Task: estimate the DFT-r2SCAN result for the (100) surface of Cu$_2$BSe$_3$ (Cmc2$_1$) (16.4 Å film).
Answer: surface energy 0.37 J/m2